DFT results

When Al-site Ge (GeAl) in α-Al2O3 (-1 charge state, excluding phonon scattering by free carriers, isotropic average) is calculated with HSE06 (partly with r²SCAN force constants) + T-matrix and Boltzmann transport (remark: the same calculation in r2SCAN missed its lab check on dopants that give free carriers; the defect's scattering is probably a little low), the lattice thermal conductivity at 300 K (1e17 defects/cm³) is 37.3 W/(m K), the lattice thermal conductivity at 300 K (1e18 defects/cm³) is 37.1 W/(m K), the lattice thermal conductivity at 300 K (1e19 defects/cm³) is 35.4 W/(m K), the lattice thermal conductivity at 300 K (1e20 defects/cm³) is 27.1 W/(m K) and the lattice thermal conductivity at 300 K (1e21 defects/cm³) is 13.7 W/(m K).

We ran r²SCAN ΔSCF on r²SCAN+rVV10 geometries on an Al atom (bonded to 2 C and Cl, and to O of the surface) of intact adsorbed AlMe2Cl on InGaZnO4 (amorphous, 6.9 surface OH per nm²) (surface coverage 0.86 nm⁻²) (remark: not checked against measurements; one small patch, and a learned potential made the glass; the surface is metastable, as it has a lower form; a bond of the surface opens) and found that its core-level Al 2p3/2 binding-energy shift (relative to Al bonded to 2 C and Cl in gaseous AlMe2Cl) is -2.14 eV, its initial-state part of the Al 2p3/2 shift (relative to Al bonded to 2 C and Cl in gaseous AlMe2Cl) is -0.96 eV and its final-state (screening) part of the Al 2p3/2 shift (relative to Al bonded to 2 C and Cl in gaseous AlMe2Cl) is -1.18 eV.